Crystal	System	Theory	Remark	Result
loss of one H atom from adsorbed CH₃CNHCH₃ to the Ni/Si-terminated NiSi(111) surface, leaving CH₃CNHCH₂* and H*	-	optB88-vdW//rev-vdW-DF2	the same calculation in rev-vdW-DF2 missed its lab check	activation barrier from the adsorbed reactant 1.70 eV
the reaction CH2CHC(O)CHC* → CHCHC(O)CHC* + H* on Ru(0001)	-	optB88-vdW//rev-vdW-DF2	the same calculation in rev-vdW-DF2 missed its lab check	activation barrier from the adsorbed reactant 0.53 eV
splitting of an adsorbed C₂H₆ molecule into 2 CH₃ adspecies on Ir(211)	-	optB88-vdW//rev-vdW-DF2	the same calculation in rev-vdW-DF2 missed its lab check	activation barrier from the adsorbed reactant 1.45 eV; energy of the transition state relative to the gas-phase reactant 1.06 eV
decomposition of surface-bound SiClOH to SiOH* and Cl* on Ru/Si-terminated CsCl-type RuSi (110)	-	optB88-vdW//rev-vdW-DF2	the same calculation in rev-vdW-DF2 missed its lab check	activation barrier from the adsorbed reactant 0.60 eV
elementary step *HCl → *Cl + *H on the Al/Ir-terminated (110) surface of IrAl	-	RPBE//rev-vdW-DF2	the saddle is mainly another motion than the bond's breaking	activation barrier from the adsorbed reactant 0.18 eV; energy of the transition state relative to the gas-phase reactant 0.16 eV
loss of one H atom from adsorbed PH₂ to the Al/Co-terminated CoAl(110) surface, leaving PH* and H*	-	optB88-vdW//rev-vdW-DF2	the same calculation in rev-vdW-DF2 missed its lab check	activation barrier from the adsorbed reactant 0.30 eV
loss of one H atom from adsorbed CH₃ to the Al/Ni-terminated NiAl(110) surface, leaving CH₂* and H*	-	rev-vdW-DF2	this method missed its lab check	activation barrier from the adsorbed reactant 0.87 eV
elementary step CF₃CO* → CF₃* + CO* on Rh(111) in the presence of 4.0 preadsorbed CO per nm²	supercell area of 1.01 nm²	RPBE//rev-vdW-DF2	-	activation barrier from the adsorbed reactant 1.40 eV; reverse activation barrier from the separately adsorbed products 2.19 eV; energy of the transition state less that on the clean surface, both relative to the gas 0.24 eV
reaction Mo(N(CH3)2)4* → Mo(N(CH3)2)3* + N(CH3)2* on Mo(110)	-	optB88-vdW//rev-vdW-DF2	the same calculation in rev-vdW-DF2 missed its lab check	activation barrier from the adsorbed reactant 0.04 eV; energy of the transition state relative to the gas-phase reactant -3.94 eV
the reaction CHC(O)CF2O* → CHC(O)CFO* + F* on Cu(111)	-	RPBE//rev-vdW-DF2	-	activation barrier from the adsorbed reactant 0.19 eV
splitting of molecularly adsorbed N₂ into 2 N adatoms on the Si-terminated (112) facet of tetragonal-phase MoSi₂	-	r²SCAN+rVV10//rev-vdW-DF2	the same calculation in rev-vdW-DF2 missed its lab check; the surface itself rearranges	activation barrier from the adsorbed reactant 1.06 eV; energy of the transition state relative to the gas-phase reactant 0.94 eV
reaction Ti(N(CH3)2)* → Ti* + N(CH3)2* on Si-terminated C54-TiSi2(111)	-	optB88-vdW//rev-vdW-DF2	the same calculation in rev-vdW-DF2 missed its lab check; the saddle has no imaginary mode on a rigid slab; the surface itself rearranges	activation barrier from the adsorbed reactant 1.18 eV
SiClF₃* ⟶ SiClF₂* + F* at the Si-terminated (011) facet of IrSi (lattice constants b < a < c)	-	r²SCAN+rVV10//rev-vdW-DF2	the same calculation in rev-vdW-DF2 missed its lab check	activation barrier from the adsorbed reactant 0.61 eV; energy of the transition state relative to the gas-phase reactant 0.22 eV
reaction Ru(CH3C(O)CC(CH3)O)(acac)(CO)2* → Ru(acac)(CO)2* + CH3C(O)CC(CH3)O* on Al-terminated RuAl(100)	acac: acetylacetonate	r²SCAN+rVV10//rev-vdW-DF2	the same calculation in rev-vdW-DF2 missed its lab check; a bond is so stretched that an adsorbate may be little more than its pieces; the barrier may be too low, as DFT didn't follow the whole path	activation barrier from the adsorbed reactant 0.73 eV
splitting of adsorbed Ta(NH₃)Br₂ into adsorbed Ta(NH₂)Br₂ and one hydrogen adatom on the nitrogen-terminated (10-11) plane of epsilon-phase TaN	-	rev-vdW-DF2	this method missed its lab check	activation barrier from the adsorbed reactant 0.93 eV
reaction Ti(NH2)CpCl3* → TiCp(NH)Cl3* + H* on N/Ti-terminated TiN(100)	-	optB88-vdW//rev-vdW-DF2	the same calculation in rev-vdW-DF2 missed its lab check	activation barrier from the adsorbed reactant 1.38 eV
MoO₂(NH₃)* → MoO₂* + NH₃* on the Mo/N-terminated β-Mo₂N(001) surface	-	rev-vdW-DF2	this method missed its lab check	activation barrier from the adsorbed reactant 0.66 eV
loss of one H atom from adsorbed CH₃CH(CH₃)NC(CH₃)NC(CH₃)CH₃ to the Co/Si-terminated CoSi(100) surface, leaving CH₃CH(CH₃)NC(CH₃)NC(CH₂)CH₃* and H*	-	rev-vdW-DF2	this method missed its lab check	activation barrier from the adsorbed reactant 0.28 eV; energy of the transition state relative to the gas-phase reactant -2.43 eV
SiF₃N(CH₃)₂* → N(CH₃)₂* + SiF₃* over Ni-terminated δ-Ni₂Si (100) (b < a < c)	-	RPBE//rev-vdW-DF2	DFT didn't follow the whole path	activation barrier from the adsorbed reactant 1.20 eV; energy of the transition state relative to the gas-phase reactant 1.18 eV
the reaction CH2CN* → CHCN* + H* on Co(0001)	-	RPBE//rev-vdW-DF2	-	activation barrier from the adsorbed reactant 0.96 eV
CH₃C(C)(CH₃)NH₂* fragmentation step giving CH₃C(C)CH₃* + NH₂* on an Ni(111) slab	-	rev-vdW-DF2	this method missed its lab check	activation barrier from the adsorbed reactant 1.05 eV
splitting of CHCHCCHCH* into CHCHC* and C₂H₂* on the NiSi₂(111) surface with silicon as the outermost layer	-	rev-vdW-DF2	this method missed its lab check	activation barrier from the adsorbed reactant 1.80 eV
splitting of Al(CH₃)ClI* into AlClI* and CH₃* on the Al₃Ti(110) surface with aluminum as the outermost layer	-	r²SCAN+rVV10//rev-vdW-DF2	the same calculation in rev-vdW-DF2 missed its lab check; the top lies below the separated reactants or products	activation barrier from the adsorbed reactant 0.34 eV; energy of the transition state relative to the gas-phase reactant -1.64 eV
reaction cyclo[CCHCHCHCH]* → CHCHCHCHC* on Si-terminated ZrSi2(021) (axes c < a < b)	-	RPBE//rev-vdW-DF2	-	activation barrier from the adsorbed reactant 1.07 eV
formation of Al(CH₃CH(CH₂)CH₃)(Cp)* and CH₃CH(CH₂)CH₃* from Al(CH₃CH(CH₂)CH₃)2(Cp)* on Al₃Sc(111) terminated by both Al and Sc atoms	-	rev-vdW-DF2	this method missed its lab check	activation barrier from the adsorbed reactant 0.55 eV; energy of the transition state relative to the gas-phase reactant -1.03 eV
dissociation of adsorbed SiCl₂N(CH₃)₂ into SiClN(CH₃)₂* and Cl* on Si-terminated CoSi₂(111)	-	optB88-vdW//rev-vdW-DF2	the same calculation in rev-vdW-DF2 missed its lab check	activation barrier from the adsorbed reactant 0.58 eV
reaction Al(C2H5)2(Cp)* → Al(C2H5)2* + (Cp)* on Al-terminated Al3Ta(110)	-	RPBE//rev-vdW-DF2	the reactant is unbound in this method, so this means little	activation barrier from the adsorbed reactant 0.08 eV
the reaction SiH2OC(CH3)(CHC(CH3)(O))* → SiHOC(CH3)(CHC(CH3)(O))* + H* on Si-terminated MnP-type RhSi(011) (axes b < a < c)	-	r²SCAN+rVV10//rev-vdW-DF2	the same calculation in rev-vdW-DF2 missed its lab check	activation barrier from the adsorbed reactant 0.22 eV
H₂_ad → 2 H_ad step on the Si-terminated PtSi(011) slab (bulk cell with b < a < c)	-	r²SCAN+rVV10//rev-vdW-DF2	the same calculation in rev-vdW-DF2 missed its lab check	activation barrier from the adsorbed reactant 0.31 eV; energy of the transition state relative to the gas-phase reactant 0.26 eV
reaction hfac* → CF2C(O)CHC(CF3)O* + F* on Al-terminated θ-CuAl2(001)	hfac: hexafluoroacetylacetonate	rev-vdW-DF2	this method missed its lab check; the surface itself rearranges	activation barrier from the adsorbed reactant 0.40 eV
the reaction CF* → C* + F* on W(110)	-	optB88-vdW//rev-vdW-DF2	the same calculation in rev-vdW-DF2 missed its lab check	activation barrier from the adsorbed reactant 0.69 eV